compound & system & functional & remark & effective charge from the dipole moment per metal atom divided by its polar displacement [e] \\
\hline
single-layer SnS-type SnGeS2 with upper Ge/S and lower Sn/S atoms & energy-minimized from a polar starting model & r2SCAN+rVV10 & not checked against measurements & 4.1 \\
an SnS-type monolayer of PbSnSeTe (Sn and Se above, Pb and Te below) & relaxed from a polar start & r2SCAN & not checked against measurements & 4.6 \\